Simulation summary

| Crystal | Case | Method | Remark | Mean energy of the lowest minority-spin Ce f level in the conduction band (above the valence band edge) [eV] | Bottom of the lowest minority-spin Ce f level in the conduction band (above the valence band edge) [eV] | Top of the lowest minority-spin Ce f level in the conduction band (above the valence band edge) [eV] | Filling of the lowest minority-spin Ce f level in the conduction band [%] | Share on Ce of the lowest minority-spin Ce f level in the conduction band [%] |
|---|---|---|---|---|---|---|---|---|
| cubic SrTiO3 (Pm-3m) with Ce on 6.25% of the Sr sites (1.0×10²¹ cm⁻³) | periodic array of neutral dopants, at the undoped r2SCAN lattice, no spin-orbit coupling | r2SCAN meta-GGA | not checked against measurements; forms that distort the whole host were lower | 3.84 | 3.72 | 4.21 | 0.0 | 68 |